{"compound": "ZrSiTe contact to monolayer InSe", "method": "r2SCAN+rVV10", "unrelaxed work of separation W_sep [J m-2]": 0.236, "vertical distance between the monolayer and the surface [angstrom]": 3.56, "WF of the contact [eV]": 4.92, "VL shift on addition of the two-dimensional layer [eV]": 0.00599}